Simulation summary

GaAs, Si atom occupying an As lattice site next to a Ga monovacancy, spin magnetic moments of 1 and 0 μB in charge states -1 and -2, respectively by HSE06 (remark: one charge is never the lowest (negative U); such values missed their lab check) -> FWHM at 0 K of the luminescence from electron capture by a centre of charge -1 0.11 eV, luminescence band width at 0 K for capture of a hole by the defect with charge -2 0.08 eV